| crystal | symmetry | case | functional | result | experiment |
|---|---|---|---|---|---|
| hcp Zn | P63/mmc | (0001) surface, 7.4 Å film | GGA-PBE | D(E) averaged from about 0.2 eV below to about 0.2 eV above E_F 0.230 states/eV per atom | - |
| wurtzite CdS | P63mc | Vac_S× center, 36-site supercell | LDA | calculated largest eigenvalue gap in the neighborhood of the Fermi level 1.673 eV; calculated E_LUMO − E_HOMO 1.673 eV | undoped CdS (wurtzite, P63mc): band gap = 2.45 eV |